Simulation summary

With DFT-r2SCAN, we obtain for a substitutional Sn impurity at the Si site in NiSi (nickel monosilicide) [Pnma, No. 62] (remark: not checked against measurements) a formation energy relative to that of Sn's most stable site (extreme Ni-rich limit, where a native defect costs no energy) of 0.00 eV, a formation energy relative to that of Sn's most stable site (extreme Si-rich limit, where a native defect costs no energy) of 0.00 eV and a formation energy relative to that of Sn's most stable site (chemical potentials midway between their two extremes) of 0.00 eV.